First-principles data

At the r2SCAN meta-GGA level, CsRbAu2Cd (space group Imm2) shows a formation enthalpy of -0.25 eV/atom.
At the HSE06 hybrid DFT level, YCuTe2 (space group P3m1) shows a formation enthalpy of -1.12 eV/atom.
At the HSE06+D3 level, SnP2S6 (space group R3) shows a formation enthalpy of -0.36 eV/atom.
According to r²SCAN+rVV10, NH4NaI2 (space group P-42m) has a formation enthalpy of -0.69 eV/atom.
At the r2SCAN meta-GGA level, Li2Pd2Bi (space group R-3m) shows a formation enthalpy of -0.44 eV/atom.
At the r2SCAN meta-GGA level, Mn3Pt (space group P-4m2) shows a formation enthalpy of -0.47 eV/atom.
According to r²SCAN+rVV10, SrIrSi (space group P4/nmm) has a formation enthalpy of -0.80 eV/atom.
According to r²SCAN+rVV10, La2Ge2I (space group P63/mmc) has a formation enthalpy of -1.07 eV/atom.
At the r²SCAN+rVV10 level, CAs2O5 (space group P2_13) shows a formation enthalpy of -1.26 eV/atom.
According to r2SCAN meta-GGA, PdAu4 (space group I4/m) has a formation enthalpy of -0.08 eV/atom.
At the r²SCANh level, Tl2CdAs2Te5 (space group P3m1) shows a formation enthalpy of -0.19 eV/atom.
According to r²SCAN+rVV10, potassium tellurite (space group P-3) has a formation enthalpy of -1.67 eV/atom.
At the r2SCAN meta-GGA level, K2IrH6 (space group Fm-3m) shows a formation enthalpy of -0.23 eV/atom.
According to r²SCAN+D4, RhI2Br (space group C2/m) has a formation enthalpy of -0.42 eV/atom.
According to r2SCAN meta-GGA, LaPaO4 (space group R-3m) has a formation enthalpy of -3.99 eV/atom.
At the r2SCAN meta-GGA level, CaBe5 (space group P6/mmm) shows a formation enthalpy of 0.11 eV/atom.
At the r2SCAN meta-GGA level, NaPd3H4 (space group P-43m) shows a formation enthalpy of -0.14 eV/atom.
At the r²SCAN+rVV10 level, Ra2Pt2Ag (space group Immm) shows a formation enthalpy of -0.55 eV/atom.
At the r²SCAN+rVV10 level, Mg2P2Se6 (space group P21/c) shows a formation enthalpy of -0.63 eV/atom.
According to r²SCAN+rVV10, BaPbSe2 (space group R-3m) has a formation enthalpy of -1.51 eV/atom.
According to r²SCAN+rVV10, germanium disulfide (space group Ibam) has a formation enthalpy of -0.36 eV/atom. In the lab, GeS2 (phase not stated) shows a formation enthalpy of -125.4 kJ/mol (298 K).
According to HSE06 hybrid DFT, NaLiZnSe2 (space group P3m1) has a formation enthalpy of -1.14 eV/atom.
According to DFT (PBEsol), Sr2Hg2I (space group P6_3/mmc) has a formation enthalpy of -0.85 eV/atom.
According to r²SCAN+rVV10, kalsilite (KAlSiO4) (space group P6_3) has a formation enthalpy of -3.06 eV/atom. Experimentally, KAlSiO4 (P63) has a formation enthalpy of -2131.4 kJ/mol (kalsilite, 298.15 K).
At the DFT (PBEsol) level, Sc2Se3 (space group R-3) shows a formation enthalpy of -1.71 eV/atom.
According to r2SCAN meta-GGA, LiCu2Zn2Ga (space group P-3m1) has a formation enthalpy of -0.16 eV/atom.
According to r2SCAN meta-GGA, BaAl2Se4 (space group Cccm) has a formation enthalpy of -1.53 eV/atom.
According to r2SCAN meta-GGA, CaMg2Pt2 (space group P4/mmm) has a formation enthalpy of -0.82 eV/atom.
According to r2SCAN meta-GGA, Ti3GeC2 (space group P63/mmc) has a formation enthalpy of -0.95 eV/atom.
According to r²SCAN+rVV10, LuGe2Si (space group Cmcm) has a formation enthalpy of -0.41 eV/atom.
According to r2SCAN meta-GGA, NaIrPbH6 (space group P4/nmm) has a formation enthalpy of -0.22 eV/atom.
At the DFT (PBEsol) level, Hf2AuN (space group P6_3/mmc) shows a formation enthalpy of -1.18 eV/atom.